crystal  method  remark  result
Sb in Ag at 240 °C and −0.5 GPa  VASP (PBE)  positive pressure is hydrostatic tension  solute–vacancy binding energy 0.270 eV; solute–vacancy exchange barrier 0.464 eV; solute relaxation volume Ω_rel 7.69 Å3; solute diffusion coefficient as log₁₀ D (D in cm²/s) -14.50
Sn in Cu at 390 °C and −0.3 GPa  VASP (PBE)  positive pressure is hydrostatic tension  solute–vacancy binding energy 0.397 eV; solute relaxation volume Ω_rel 11.8 Å3; solute diffusion activation energy 1.53 eV; solute diffusion coefficient as log₁₀ D (D in cm²/s) -13.63